Calculations on monoclinic C4H10N4O2 [P21/c] (+3.6% shear, axes [010] and [001]) with PET-MAD-S 1.6+D3(BJ) (machine-learned potential) yield a strain energy of 0.260 meV/atom and a σ_shear of 0.301 GPa.